Calculated properties

Within hybrid DFT (HSE06), orthorhombic W2IrCuAl2 (F222) (remark: without LO-TO splitting) is found to have a highest zone-center phonon of 377 cm⁻¹.
Within PET-OMAD-S (machine-learned potential), tetragonal CaY4 (I4/m) (remark: without LO-TO splitting) is found to have a highest zone-center phonon of 164 cm⁻¹.
monoclinic Ca4PCl5 (C2/m) (uniaxial [100] strain of +2%, laterally clamped) was studied in DFT-PBEsol (remark: without LO-TO splitting), where its highest zone-center phonon equals 291 cm⁻¹.
Within DFT (r2SCAN), EuAl2GaSi (I4mm) (remark: without LO-TO splitting) is found to have a highest zone-center phonon of 340 cm⁻¹.